Indium replacing silver in beta-silver aluminate (1 in 8) was studied in r²SCAN, where its substitution energy equals -0.56 eV.
Within GGA-PBEsol, lead replacing magnesium in cubic Mg2Si (magnesium silicide) (Fm-3m) (1 in 16) is found to have a substitution energy of 1.19 eV.
Sb substituting for Ta in TaPd (P4/nmm) (1 in 16) was studied in PET-MAD-S 1.6 (machine-learned potential), where its substitution energy equals 0.62 eV.
Zr substituting for Ti (site 3 of 4) in HfTi4C2N3 (R3m) (1 in 16) was studied in GGA-PBEsol, where its substitution energy equals 0.33 eV.
Within DFT-LDA, nitrogen replacing tellurium (next to 3 Sb) in trigonal Bi1 Sb2 Te3 (P-3m1) (1 in 18) (remark: doubtful: it includes the strain energy of another functional's geometry) is found to have a substitution energy of 2.25 eV.
Within r²SCAN, tungsten replacing niobium (site 1 of 3) in tetragonal Nb7 Ti1 (I4/mmm) (1 in 28) is found to have a substitution energy of -0.08 eV.
Within MACE-MPA-0 (machine-learned potential), antimony replacing tellurium (site 3 of 4) in monoclinic Cd3 Hg3 S2 Te4 (Pm) (1 in 8) is found to have a substitution energy of 1.15 eV.
Niobium replacing titanium (3-fold site) in rhombohedral C2 Ti2 W1 (R3m) (1 in 14) was studied in HSE, where its substitution energy equals 0.44 eV.